Computed values

PBEsol ΔSCF on r²SCAN+rVV10 geometries gives a surface Au atom (bonded to 9 Au, and to Cl of the adsorbate; level with the adsorbate-free surface's top heavy atom; one of 3 alike) beside the adsorbed product of the step MoO2Cl2 → MoO2Cl* + Cl* on pristine Au(111) (surface concentration Γ = 0.86 nm⁻²) (remark: its lab check passed, but had no case like this; the real surface's full reconstruction is left out; the product may have lower forms) a BE(Au 4f7/2) relative to the Fermi edge with single-line experimental calibration of 83.56 eV and an Au 4f7/2 core-level shift with respect to the substrate line of -0.38 eV.